First-principles data

indium, (110) film, about 10 Å thick, with Li for the outermost In by GGA-PBEsol → average nearest-neighbor distance 2.788 angstrom, thickness between the outermost atoms 6.567 angstrom, minimum distance d_min from a substitution site to any atom in the rest of the slab 2.788 angstrom
PbSnSSe in R3m, (11-20) surface, 10.5 Å film by GGA-PBEsol → average nearest-neighbor distance 2.679 angstrom, distance between the top and bottom atomic planes of the slab 8.273 angstrom, smallest interatomic separation 2.493 angstrom
rhombohedral GaAlNAs (11-20) in R3m, 3.5 Å film by GGA-PBE → average nearest-neighbor distance 1.983 angstrom, distance between the top and bottom atomic planes of the slab 2.888 angstrom, smallest interatomic separation 1.808 angstrom
tetragonal WGeSi (110) in I4mm, 4.6 Å film by GGA-PBE → average nearest-neighbor distance 2.538 angstrom, distance between the top and bottom atomic planes of the slab 3.050 angstrom, smallest interatomic separation 2.483 angstrom
monoclinic ordered HfTa0.5Nb0.5C2 (010) in C2/m, 8.1 Å film by GGA-PBE → average nearest-neighbor distance 2.176 angstrom, distance between the top and bottom atomic planes of the slab 6.387 angstrom, smallest interatomic separation 2.082 angstrom
WC-type tungsten mononitride (11-20), 4.3 Å film by GGA-PBE → average nearest-neighbor distance 2.110 angstrom, distance between the top and bottom atomic planes of the slab 2.701 angstrom, smallest interatomic separation 2.084 angstrom
tetragonal MgTaNbO6 (100) in P-421m, 9.5 Å film by r2SCAN meta-GGA → average nearest-neighbor distance 1.908 angstrom, distance between the top and bottom atomic planes of the slab 9.206 angstrom, smallest interatomic separation 1.787 angstrom
Td-tungsten telluride, sheet, 2 layers by PBE+D3(BJ) → average nearest-neighbor distance 2.748 angstrom, thickness between the outermost atoms 11.06 angstrom, mean spacing of neighbouring layers 6.871 angstrom
monoclinic BiSbSeTe2 in C2/m, sheet, 1 layer by r2SCAN+D3(BJ) → average nearest-neighbor distance 2.995 angstrom, thickness between the outermost atoms 7.189 angstrom, cell length a 4.235 angstrom, b 7.349 angstrom
LaNi2As2 in P4/nmm, (100) surface, 6.3 Å film by GGA-PBEsol → average nearest-neighbor distance 2.472 angstrom, distance between the top and bottom atomic planes of the slab 4.714 angstrom, smallest interatomic separation 2.287 angstrom
ScS, (110) film, about 11 Å thick, with In for the outermost Sc by GGA-PBEsol → average nearest-neighbor distance 2.575 angstrom, thickness between the outermost atoms 10.90 angstrom, minimum distance d_min from a substitution site to any atom in the rest of the slab 2.756 angstrom
cubic VZn3 (111) in Pm-3m, 6.5 Å film by GGA-PBEsol → average nearest-neighbor distance 2.618 angstrom, distance between the top and bottom atomic planes of the slab 4.475 angstrom, smallest interatomic separation 2.589 angstrom
rhombohedral ordered GaP0.4As0.6 (11-20) in R3m, 4.0 Å film by GGA-PBE → average nearest-neighbor distance 2.365 angstrom, distance between the top and bottom atomic planes of the slab 2.616 angstrom, smallest interatomic separation 2.311 angstrom
HfPtSi2 in Pmn21, (100) surface, 8.2 Å film by GGA-PBE → average nearest-neighbor distance 2.549 angstrom, distance between the top and bottom atomic planes of the slab 6.435 angstrom, smallest interatomic separation 2.482 angstrom
PtNiSi2 in Pmc21, (010) surface, 11.7 Å film by GGA-PBE → average nearest-neighbor distance 2.334 angstrom, distance between the top and bottom atomic planes of the slab 10.41 angstrom, smallest interatomic separation 2.284 angstrom
ilmenite sodium antimonate (11-20) in R-3, 10.7 Å film by r2SCAN meta-GGA → average nearest-neighbor distance 2.029 angstrom, distance between the top and bottom atomic planes of the slab 10.32 angstrom, smallest interatomic separation 1.853 angstrom